According to HSE06, Ti2WNb2C5 [#160] has a DOS within ~0.4 eV of E_F of 0.248 states/eV per atom.
At the PBEsol level, Ta3Ti2VC6 [P-1] shows a DOS within ~0.4 eV of E_F of 0.352 states/eV per atom.
At the PBEsol level, a substitutional Nb dopant in 2H-Ag (4.17% Nb) shows a DOS within ~0.4 eV of E_F of 0.377 states/eV per atom.
At the optB88-vdW level, La2SbBr2 [#164] shows a DOS within ~0.4 eV of E_F of 0.445 states/eV per atom.
At the N12 level, Mg2CuGa8 [#65] shows a DOS within ~0.4 eV of E_F of 0.368 states/eV per atom.
At the HSE06 level, Ga substituting for Sn (6-fold site) in SrRuSn3 [I4mm] (1 in 15) (remark: doubtful: the cells may differ in a second way, such as a distortion that only some of them made, so their differences needn't come from the stated change) shows a DOS within ~0.4 eV of E_F of 0.449 states/eV per atom.
At the HSE06 level, a neutral C-on-Se antisite in Y8CTe4Se3 [R-3m] (32-atom cell) shows a DOS within ~0.4 eV of E_F of 0.286 states/eV per atom.
At the mBEEF level, a neutral missing Sr atom in SrMgRh4 [#216] (24-atom cell) shows a DOS within ~0.4 eV of E_F of 0.984 states/eV per atom.
At the rev-vdW-DF2 level, 1T-SiTe2 shows a DOS within ~0.4 eV of E_F of 0.500 states/eV per atom.
At the optB88-vdW level, a neutral Y self-interstitial in Y4Sb3S [#65] (32-atom cell) shows a DOS within ~0.4 eV of E_F of 0.380 states/eV per atom.
According to PBEsol, Al at the Si position in Mn5Si3-type Y5Si3 (1 in 12) has a DOS within ~0.4 eV of E_F of 0.721 states/eV per atom.
According to PBEsol, Mg at the Ag position (site 3 of 3) in ZrAg5 [#123] (1 in 20) has a DOS within ~0.4 eV of E_F of 0.490 states/eV per atom.